Task: estimate the AM05 result for a neutral nitrogen vacancy (V_N) (next to 2 Hf and 3 W) in HfWN2 (space group P-6m2, no. 187) (relative to the pure elements, supercell of 32 atoms) (remark: doubtful: it includes the strain energy of another functional's geometry).
Answer: formation energy 2.09 eV

Q: What does PBE give for a neutral nickel vacancy (V_Ni) (next to 3 Lu, 4 Sb and 1 Sc) in LuScNi2Sb2 (space group R3m, no. 160) (relative to the pure elements, supercell of 24 atoms) (remark: doubtful: it includes the strain energy of another functional's geometry)?
A: The formation energy is 0.71 eV.